DFT results

Calculations on the (111) surface of PaPd2Sn (space group Fm-3m) with r2SCAN meta-GGA yield a surface energy of 1.3 J/m2.